DFT results

* amorphous InGaZnO4, H atom (neighbours Ga at 1.76 Å (which has 4 O), In at 1.97 Å (5 O); nearest O at 2.47 and 2.51 Å) at interstitial H (charge -1; as H on metal; nearest metals Ga at 1.8 Å, In at 2.0 Å, Ga at 2.9 Å, In at 2.9 Å and In at 3.0 Å): HSE06 on r2SCAN geometries (remark: such values missed their lab check, which had only other elements; a learned potential made the glass; usually not the lowest form at this charge) nuclear quadrupole coupling constant C_Q of ²H 0.053 MHz, ηQ 0.22